Computed values

1. Ti2RhPtGa2 in #187: LAK near-Fermi-level density of states (DOS, window half-width ≈ 0.2 eV) 0.571 states/eV per atom